{"formula": "reaction Co(acac)2* → Co(CH3C(O)CHC(CH2)O)(acac)* + H* on Co/Si-terminated CoSi(100) precovered with 10.2 H per nm²", "case": "1.56 nm² cell, acac: acetylacetonate", "xc": "RPBE//rev-vdW-DF2", "TS energy vs. gas-phase reactant [eV]": 2.90, "TS energy shift, covered minus clean surface, gas-referenced [eV]": 2.27}
{"formula": "the reaction SiH3Cl* → SiH3* + Cl* on Si-terminated Mo3Si(110) precovered with 17.0 O per nm²", "case": "1.35 nm² cell", "xc": "r²SCAN+rVV10//rev-vdW-DF2", "remark": "the same calculation in rev-vdW-DF2 missed its lab check on clean surfaces' barriers; the layer has a lower arrangement that the search missed; the barrier may be too high, as the path starts above the reactants' lowest state; the surface itself rearranges; counts from the reactant's rearranged layer; the top may be too high, as its layer is in a higher form than the reactant's; the search may have missed a lower arrangement of the layer; may include a further rebuilding of the surface", "TS energy vs. gas-phase reactant [eV]": 2.65}
{"formula": "the reaction HCOOH* → HCOO* + H* on Mo(321) precovered with 2.4 (Cp) per nm²", "case": "1.67 nm² cell", "xc": "rev-vdW-DF2", "remark": "this method missed its lab check on clean surfaces' barriers; the layer has a lower arrangement that the search missed; any barrier to entering the layer is left out", "TS energy vs. gas-phase reactant [eV]": -1.36}
{"formula": "elementary step RhCl3* → RhCl2* + Cl* on B-covered Rh(111) with 23.8 preadsorbed B atoms per nm²", "case": "1.01 nm² of surface per periodic cell", "xc": "optB88-vdW//rev-vdW-DF2", "remark": "the same calculation in rev-vdW-DF2 missed its lab check on clean surfaces' barriers; the layer has a lower arrangement that the search missed; the saddle has no imaginary mode on a rigid slab; the surface itself rearranges; counts from the reactant's rearranged layer; the saddle is mainly another motion than the bond's breaking", "TS energy vs. gas-phase reactant [eV]": -5.50}
{"formula": "decomposition of Al(C2H5)2(Cp)* into Al(C2H5)2* and (Cp)* on Al/Ru-terminated RuAl(110)", "xc": "optB88-vdW//rev-vdW-DF2", "remark": "the same calculation in rev-vdW-DF2 missed its lab check", "TS energy vs. gas-phase reactant [eV]": -2.78}
{"formula": "reaction Ir(C2H4)2(acac)* → Ir(CH3C(O)CC(CH3)O)(C2H4)2* + H* on Ir(111) precovered with 6.2 CH3 per nm²", "case": "1.61 nm² cell, acac: acetylacetonate", "xc": "RPBE//rev-vdW-DF2", "TS energy vs. gas-phase reactant [eV]": 4.27}
{"formula": "decomposition of surface-bound Pt(CH3)2(CO)2 to surface-bound Pt(CH2)(CH3)(CO)2 and H on Si-terminated PtSi(011) (b < a < c) bearing an Cl precoverage of 5.7 per nm²", "case": "1.58 nm² of surface per periodic cell", "xc": "RPBE//rev-vdW-DF2", "remark": "the surface itself rearranges", "TS energy vs. gas-phase reactant [eV]": 2.79}
{"formula": "reaction Zr(N(CH3)2)3(Cp)* → Zr(N(CH3)2)3* + (Cp)* on Si-terminated ZrSi2(021) (axes c < a < b)", "xc": "RPBE//rev-vdW-DF2", "remark": "the path may rise further; only an estimate, as no saddle converged", "TS energy vs. gas-phase reactant [eV]": 1.42}
{"formula": "reaction Cu(P(CH3)3)(Cp)* → Cu(P(CH3)3)* + (Cp)* on Al-terminated θ-CuAl2(001) precovered with 3.3 (Cp) per nm²", "case": "1.83 nm² of surface per periodic cell", "xc": "r²SCAN+rVV10//rev-vdW-DF2", "remark": "the same calculation in rev-vdW-DF2 missed its lab check on clean surfaces' barriers; the barrier may be far too high, as the path may not begin at the reactant's lowest pose; the surface itself rearranges; the layer rearranges into a higher form than its reference, and a lower one may exist; the search may have missed a lower arrangement of the layer; any barrier to entering the layer is left out", "TS energy vs. gas-phase reactant [eV]": -0.41}
{"formula": "reaction Ru(PhEt)(chd)* → Ru(cyclo[CH2CHCHCHCHCH])(PhEt)* + H* on Ru(10-15) precovered with 5.9 NH per nm²", "case": "1.69 nm² cell, PhEt: ethylbenzene, chd: 1,3-cyclohexadiene", "xc": "optB88-vdW//rev-vdW-DF2", "remark": "the same calculation in rev-vdW-DF2 missed its lab check on clean surfaces' barriers; the barrier may be far too high, as the path may not begin at the reactant's lowest pose; the layer rearranges into a higher form than its reference, and a lower one may exist; the search may have missed a lower arrangement of the layer; the barrier may be too low, as DFT didn't follow the whole path", "TS energy vs. gas-phase reactant [eV]": -2.12}
{"formula": "SiHCl3* dissociation to SiHCl2* and Cl* on the Ni/Si-terminated NiSi(111) surface at a preadsorbed CH2CHCH2 coverage of 1.7 nm⁻²", "case": "1.16 nm² of surface per periodic cell", "xc": "rev-vdW-DF2", "remark": "this method missed its lab check on clean surfaces' barriers; any barrier to entering the layer is left out; the saddle is mainly another motion than the bond's breaking", "TS energy vs. gas-phase reactant [eV]": -0.25}
{"formula": "reaction Al(CH3CH(CH2)CH3)2(Me-amd)* → Al(CH3CH(CH2)CH3)(Me-amd)* + CH3CH(CH2)CH3* on Al/Cu-terminated η2-CuAl(001) (axes b < c < a)", "case": "Me-amd: N,N'-dimethylacetamidinate", "xc": "RPBE//rev-vdW-DF2", "TS energy vs. gas-phase reactant [eV]": 0.56}